First-principles data

1. non-crystalline InGaZnO4 formed by cooling at 3 kelvin per picosecond, O atom (bonded to 1 In, 1 Ga and 2 Zn at 1.89 to 2.23 Å), defect-free, quenched sample 1: LAK on r2SCAN geometries (remark: such values missed their lab check; a learned potential made the glass) ¹⁷O quadrupolar coupling constant C_Q -1.90 MHz